Fe3Zn2 (P-1, No. 2) | DFT-r2SCAN | elongation of the equilibrium shape: 1.07 | flatness of the equilibrium shape: 1.042 | mean surface energy of the equilibrium shape: 1.80 J/m² | formation energy of a 5 nm particle: 0.202 eV per atom | sphericity of the equilibrium shape: 0.95
CsGdMgS3 (Cmcm, No. 63) | DFT-r2SCAN | bulk modulus: 28 GPa
Ca3PbTi8F40 (Cm), (111) surface | DFT-r2SCAN | surface energy: 0.18 J/m²
LaMo2SbO9 (C2/c, No. 15) | DFT-r2SCAN | density: 4.45 g/cm³ | energy above competing phases: -5 meV/atom | cohesive energy: 5.72 eV/atom